Compound; Symmetry; Case; Theory; Result
tetragonal ZrTaC2; P4/mmm, No. 123; -; LDA (VWN); "N(E) within ~0.2 eV of EF 0.291 states/eV per atom; average Fermi velocity 7.371 10⁵ m/s"
R8 germanium; -; -; PBE; "N(E) within ~0.2 eV of EF 0.141 states/eV per atom; relative total energy (P43212 phase taken as zero) 7.35 meV per atom"
EuGe2-type calcium disilicide; -; -; PBEsol; N(E) within ~0.2 eV of EF 0.203 states/eV per atom
orthorhombic GaAl2N2As; Imm2, No. 44; -; LDA; N(E) within ~0.2 eV of EF 0.136 states/eV per atom
orthorhombic ruthenium tetraboride (RuB4); Pnnm, No. 58; at 2 GPa; PBEsol; N(E) within ~0.2 eV of EF 0.245 states/eV per atom
orthorhombic WTiO4; Cmmm, No. 65; -; r2SCAN; N(E) within ~0.2 eV of EF 0.582 states/eV per atom
AuPb4; Ccce; -; TPSS; N(E) within ~0.2 eV of EF 0.517 states/eV per atom
rhombohedral Hg2AsF; R-3m, No. 166; at 10 GPa; r2SCAN; "N(E) within ~0.2 eV of EF 0.218 states/eV per atom; average Fermi velocity 7.233 10⁵ m/s"